First-principles data

[rev-vdW-DF2] alpha-quartz SiO2(10-10) carrying 7.6 vicinal silanols per square nanometre, band of the O-H stretch of OH bonded to Si (one mode per cell) at the reacting site after the step O-H* + HfCl4 → O-HfCl3* + HCl, 1.3 nm² cell (remark: such values missed their lab check in r2SCAN+rVV10; the product may have lower forms): vibrational frequency in the harmonic approximation = 3661 cm^-1